Simulation summary

* Zn5Pb [R32]: PET-OMAD-S (machine-learned potential) elastic modulus C11 84.70 GPa, elastic modulus C12 80.16 GPa, elastic modulus C13 44.40 GPa, elastic modulus C33 68.58 GPa, elastic modulus C44 20.55 GPa
* Ca4SbI5 [I4/mmm]: PET-OMAD-S+D3(BJ) (machine-learned potential) (remark: doubtful: the cell is unstable against strain in DFT) elastic modulus C11 75.63 GPa, elastic modulus C12 6.70 GPa, elastic modulus C13 3.09 GPa, elastic modulus C33 36.65 GPa, elastic modulus C44 -2.21 GPa
* tetragonal NbZrO4 [P-4m2]: MACE-MPA-0 (machine-learned potential) elastic modulus C11 314.8 GPa, elastic modulus C12 225.0 GPa, elastic modulus C13 83.61 GPa, elastic modulus C33 280.6 GPa, elastic modulus C44 -36.57 GPa
* Cd2SbBr [R-3m]: PET-OMat-S (machine-learned potential) elastic modulus C11 35.90 GPa, elastic modulus C12 38.55 GPa, elastic modulus C13 23.09 GPa, elastic modulus C33 51.26 GPa, elastic modulus C44 4.04 GPa